Calculated properties

According to harmonic transition-state theory on r2SCAN+rVV10//rev-vdW-DF2, the reaction Sc(C2H4)Cp2* → ScCp2* + C2H4* on Al/Sc-terminated Al3Sc(111) (remark: the same calculation in rev-vdW-DF2 missed its lab check on barriers; an earlier saddle may be higher; no saddle was found on the path) has a log10 of the forward rate coefficient in s⁻¹ at 200 °C of 11.3, a log10 of the forward rate coefficient in s⁻¹ at 300 °C of 11.7, a log10 of the forward rate coefficient in s⁻¹ at 400 °C of 11.9 and a log10 of the reverse rate coefficient in s⁻¹ per surface site at 300 °C, for unit coverages of the reacting species of 8.1.
At the DD-PBE0 level, the N_O defect in amorphous Ga2O3 (O site, pre-defect bonds to Ga of 1.82/1.84/1.89 Å, E_F = E_C, vs. ½N2 and ½O2) (remark: a learned potential made the glass; not checked against measurements, and a related check on crystals missed; a single hole may be bound too weakly; one site in one model) shows an energy required to form the defect in charge state 0 of 4.72 eV.